- NiSb2 [Pnnm], +1.6% biaxial strain in the (010) plane, other dimensions held: r2SCAN calculated band gap 0.0 eV
- InGaTeSe [P2/m], at 3 GPa: WC calculated band gap 0.0 eV
- FeMoB2 [Pmc21], at the lattice parameters of CrFeB2: PBEsol calculated band gap 0.0 eV
- Pt3Fe [P4/mmm], -0.8% [001] uniaxial strain: PBEsol calculated band gap 0.0 eV